Crystal, System, Method, Remark, Bader charge on the reacting Sn atom in the transition state [e], Bader charge on the reacting F atom in the transition state [e], Bader charge on the reacting Ti atom in the transition state [e], Bader charge on the reacting Cl atom in the transition state [e]
fluorinated (110) surface of rutile SnO2 bearing 9.3 F atoms per nm², "ligand transfer F* + TiCl4 → Cl* + TiFCl3, which hands Cl to a top Sn atom (originally bonded to 5 O and 1 F), 1.29 nm² surface cell", r2SCAN+rVV10, sensitive to the slab's thickness, 2.61, -0.75, 2.10, -0.57